BiSc2Se3I3 (Pmmn) was studied in r2SCAN+D4, where its calculated density equals 5.02 g/cc.

Na2CuSiO4 (Pc) was studied in r2SCAN (remark: the magnetic order is undecided), where its total magnetic moment per atom equals 0.12 Bohr magnetons per atom.

Within HSE06, K2Be5H12 (C2) is found to have a theoretical bandgap of 3.95 eV.

Ba3P14 (P-4m2) was studied in r2SCAN+rVV10, where its theoretical direct gap Eg^dir equals 1.35 eV.